Simulation summary

Crystal	Space group	System	Functional	Remark	Result
rock-salt rubidium bromide	-	-3% uniaxial strain along [001]	r2SCAN+D3(BJ)	-	direction-averaged hole mass m_h (harmonic mean) 1.319 mₑ; E(ε) − E(0) 5.158 meV/atom; longitudinal stress in uniaxial tension (+) or compression (−) -1.421 GPa
Si2SnGeO8	Cmm2	-	PBEsol	-	direction-averaged hole mass m_h (harmonic mean) 1.366 mₑ
monoclinic KSc2AgO4	C2/m	-	LDA	doubtful	direction-averaged hole mass m_h (harmonic mean) 1.228 mₑ
Y2TiO5	Cmcm	-	PBEsol	-	direction-averaged hole mass m_h (harmonic mean) 1.535 mₑ